β-N4Si3, antisite silicon on the nitrogen sublattice, charge -1, C1 but nearly Cs symmetry, atom: the defect's Si, with 3 Si as neighbours | HSE06 at r2SCAN's lattice | highest local vibrational mode (LVM) frequency with only this atom allowed to move 549 cm^-1